1. amorphous In-Zn oxide (In:Zn = 2:1), O atom (bonded to 2 In and 2 Zn; 3.43 Å from the defect) at an O vacancy holding two H (charge +2; as one H on metal and a hydroxyl; the missing O was bonded to 2 In and 2 Zn; nearest metals In at 2.0 Å, Zn at 2.1 Å, In at 2.7 Å, Zn at 3.3 Å and Zn at 3.4 Å): HSE06 on r²SCAN geometries (remark: such values missed their lab check; a learned potential made the glass) quadrupole coupling C_Q of ¹⁷O 3.03 MHz
2. isolated Sr⁰–Tl⁰ atom pair, minimum-energy electronic state among those found: scalar-relativistic r²SCAN highest occupied orbital energy (0.35 Å apart) -3.70 eV, highest occupied orbital energy (0.4 Å apart) -1.79 eV, highest occupied orbital energy (0.45 Å apart) -3.10 eV, highest occupied orbital energy (0.5 Å apart) -3.62 eV, highest occupied orbital energy (0.6 Å apart) -2.75 eV, highest occupied orbital energy (0.7 Å apart) -3.32 eV
3. OH-terminated a-InGaZnO$_4$ (rearranged) after substitution of Br for 6.9 OH per nm², removal of one surface atom as InBr3(g), simulation cell with a 1.16 nm² cross-section parallel to the surface: r²SCAN+rVV10 (remark: not checked against measurements; a rebuilt layer, which a real surface needn't reach; an upper bound; one patch of a glass that a learned potential made) removal energy (at the easiest site found, with any ligands taken from the surface) 4.15 eV
4. P21/c Hf$_{0.5}$Zr$_{0.5}$O$_2$ co-doped with 3.12% Y and 3.12% Sc on the cation sublattice, charge-compensated by vacancies on 1.56% of O sites, σ = 0, single SQS configuration, Hf$_{15}$Zr$_{15}$YScO$_{63}$: DFT (LDA) (remark: not checked against measurements) mean optical permittivity 5.07
5. SiHCl$_2$ on the (0001) surface of ruthenium: r²SCAN+rVV10//rev-vdW-DF2 (remark: the same calculation in rev-vdW-DF2 missed its lab check) formation energy (against HCl(g), SiH4(g) and H2(g)) -4.42 eV
6. bare AlN(10-10), reaction MoO2Cl2 → MoO2Cl* + Cl* (dissociative adsorption), 0.93 nm² cell: RPBE//r²SCAN+rVV10 (remark: not checked against measurements) reaction energy (from the separated reactants to the product) -3.16 eV
7. alpha-alumina, oxygen interstitial, charge -1, spin 1/2, about C2 symmetry, nucleus: O with 4 Al at 1.82 to 1.99 Å, 2.16 Å from the atom with the most spin, mean of 2 alike: DFT-HSE06 (remark: this charge is never the stable one) isotropic ¹⁷O hyperfine coupling a -27.6 MHz, axial ¹⁷O hyperfine coupling b (A∥ = a + 2b) -6.98 MHz, quadrupole coupling eQVzz/h of ¹⁷O 2.11 MHz, field-gradient asymmetry η 0.72, net spin on the atom (in its Voronoi cell) 0.038 electrons, net s spin on the atom (in its PAW sphere) 0.003 electrons
8. the intermediate in the aqueous cleavage of the Si-O bond of Si(OH)3-OSO2OH (a cluster model of SiO2 in sulfuric acid) by acid hydrolysis with H3O⁺, 3 further explicit waters, etchant at 1 mol/L, associative path; at this point: adduct: B3LYP-D4/C-PCM Si-O distance (bond to the leaving group) 1.745 Å
9. β-silicon nitride, T = 300 K, BTE-RTA: PBEsol (partly with r²SCAN force constants) + Boltzmann transport (3- and 4-phonon and isotope scattering) (remark: this method makes the pure crystal's conductivity far too high) phonon frequency (below which 10% of the heat is carried) 1.9 THz, phonon frequency (below which 50% of the heat is carried) 5.0 THz, phonon frequency (below which 90% of the heat is carried) 11 THz
10. amorphous In-Ga-Zn oxide (In:Ga:Zn = 2:1:2), O atom (of those within 4 Å) whose 1s level changes most at an O vacancy (charge 0): r²SCAN with half a core hole (remark: such values missed their lab check; a learned potential made the glass; some sites may ionize in a larger cell) shift of the centroid of the O K-edge absorption (relative to the same atom without the defect, mean over 16 sites) -0.08 eV, shift of the centroid of the O K-edge absorption (relative to the same atom without the defect, lowest of 16 sites) -0.48 eV, shift of the centroid of the O K-edge absorption (relative to the same atom without the defect, highest of 16 sites) 0.21 eV, scatter (1σ) of the shift of the centroid of the O K-edge absorption (over 16 sites) 0.19 eV, shift of the centroid of the O K-edge absorption (relative to the same atom without the defect, mean over the 4 sites where it's bonded to 2 Ga and 1 Zn) -0.03 eV, shift of the centroid of the O K-edge absorption (relative to the same atom without the defect, mean over the 4 sites where it's bonded to 2 In and 2 Zn) -0.12 eV
11. amorphous HfO$_2$ with 6.7×10¹⁴ OH/cm², reaction O-H* + Hf(MeCp)2Me(OMe) → O-Hf(MeCp)2Me* + MeOH (Hf(MeCp)2Me(OMe) = methoxo(methyl)bis(methylcyclopentadienyl)hafnium) at a full inhibitor layer of (dimethylamino)trimethylsilane (bound by SiMe3(NMe2) + H* → SiC3H9* + C2H7N; 2.5 per nm²), less one molecule per cell,, cell footprint 1.19 nm²: HSE06-D3(BJ)//r²SCAN+rVV10 (remark: not checked against measurements; one patch of a glass that a learned potential made) transition-state energy (relative to the separated reactants) 0.22 eV, activation barrier (from the adsorbed state) 1.60 eV, shift of the transition-state energy by the inhibitor (inhibited less uninhibited surface, each at its best site) 1.06 eV, reaction energy (from the separated reactants to the adsorbed products) -0.94 eV, reaction energy (from the separated reactants to the separated products) -0.13 eV
12. one adsorbed H atom on an Cu(110) substrate: transition-state theory on r²SCAN+rVV10 (remark: this method missed its lab check on barriers) rate per path of hopping in the easiest direction (25 °C) 8.7e+10 s⁻¹, rate per path of hopping in the easiest direction (100 °C) 2.5e+11 s⁻¹, rate per path of hopping in the easiest direction (250 °C) 8.5e+11 s⁻¹
13. β-gallium oxide, nitrogen in an interstitial position, charge +2, spin 1/2, about C1 symmetry, nucleus: Ga with 6 O at 1.91 to 2.17 Å, 3.28 Å from the atom with the most spin: DD-PBE0 on HSE06 geometries quadrupole coupling eQVzz/h of ⁶⁹Ga 24.3 MHz, net spin on the atom (in its Voronoi cell) 0.007 electrons
14. aqueous [WO3(C2H4NO2)(OH)]²⁻, distorted octahedral, singlet, ligand bound by 1 amine N and 1 carboxyl O; ligand, in any protonation state: glycinate: B3LYP-D4/C-PCM with no outer waters highest harmonic wavenumber 3823 cm-1
15. wurtzite GaN, (0001) film at -1% biaxial strain: r²SCAN+rVV10 mean Born effective charge of Ga (perpendicular to c) 2.62 e, mean Born effective charge of Ga (along c) 2.76 e, mean Born effective charge of N (perpendicular to c) -2.62 e, mean Born effective charge of N (along c) -2.76 e
16. rutile TiO2 with 4 interstitial H and 1 Ti vacancy in 8 formula units, most stable of the configurations tested, unstressed, P1 space group: DFT-PBEsol (remark: not checked against measurements) lowest zone-center optical phonon (27-atom cell, no LO-TO splitting) 88 cm-1, highest zone-center optical phonon (27-atom cell, no LO-TO splitting) 3340 cm-1
17. amorphous phase of In-Ga-Zn-O with 1:1:2 cation stoichiometry, Ga atom (bonded to 4 O; 3.60 Å from the defect) at an O vacancy holding one H (charge +1; as H on metal; the missing O was bonded to 1 In, 1 Ga and 2 Zn; nearest metals Zn at 1.9 Å, Zn at 1.9 Å, In at 2.3 Å, Ga at 2.9 Å and Ga at 3.6 Å): HSE06 on r²SCAN geometries (remark: such values missed their lab check; a learned potential made the glass) quadrupole coupling C_Q of ⁷¹Ga -19.0 MHz
18. amorphous In-Zn-O with In:Zn = 1:1, O atom (neighbours Zn at 1.90 Å (which has 4 O), Zn at 1.96 Å (4 O), In at 2.18 Å (5 O), In at 2.44 Å (6 O); 1.56 Å from the defect) at an O vacancy (charge +2; the missing O was bonded to 3 In and 2 Zn; nearest metals In at 2.0 Å, In at 2.4 Å, Zn at 2.5 Å, Zn at 2.7 Å and In at 2.7 Å), 1 eV line broadening, absolute energy scale set by the measured peak of ZnO: r²SCAN with half a core hole (remark: not checked against measurements; a learned potential made the glass) peak cross-section of the O K-edge absorption (1st of 2 peaks) 1.17 Mb, peak cross-section of the O K-edge absorption (2nd of 2 peaks) 1.02 Mb
19. polar orthorhombic (Pca21) Hf$_{0.5}$Zr$_{0.5}$O$_2$ with Ga on 12.5% of the cation sites and compensating vacancies on 3.12% of the O sites, (001) film, equibiaxial strain 0%, one SQS realization, cell contents Hf$_{14}$Zr$_{14}$Ga$_4$O$_{62}$: r²SCAN+rVV10 mean Bader charge of Ga 2.00 e, mean Bader charge of Hf 2.72 e, mean Bader charge of Zr 2.68 e, mean Bader charge of O -1.35 e
20. an isolated pair of neutral Rb and Mo atoms, lowest electronic state found, spin-unrestricted: scalar-relativistic r²SCAN (remark: the basis may hold a barely bound electron too tightly) expectation value of S² (0.35 Å apart) 0.75
21. the reaction SiH3SiH2SiH2* → SiH3SiH2* + SiH2* on Ni-terminated δ-Ni2Si(100) (axes b < a < c): RPBE//rev-vdW-DF2 (remark: not checked against measurements; an adsorbate has partly split; a bond is so stretched that an adsorbate may be little more than its pieces) reaction energy (each species adsorbed separately) -0.13 eV
22. ClF$_3$ adsorbed on H-terminated Si(100)-(2×1) with one H per dimer atom, not dissociated, surface concentration 0.85E14 cm-2: r²SCAN+rVV10 (remark: not checked against measurements; at best metastable, as a reacted form is lower in r2SCAN+rVV10) adsorption energy (negative if bound) -0.44 eV
23. Rh(CH$_2$CHCH$_2$)(CO) + NH$_3$ → RhH(CH$_2$CHCH$_2$)(NH$_2$)(CO) (gas phase, oxidative addition): PW6B95-D3(BJ)//ωB97X-D3(BJ) (remark: the same calculation in ωB97M-V missed its lab check on activation energies) activation enthalpy at 298 K (from separated reactants, singlet path) 36.3 kJ/mol
24. ZrCl$_4$ adsorbed on H-terminated 4H-SiC(0001), with one H on each top Si atom, not dissociated, surface concentration 1.02E14 cm-2: ωB97M-V//r²SCAN+rVV10 (remark: not checked against measurements) adsorption energy (negative if bound) -0.41 eV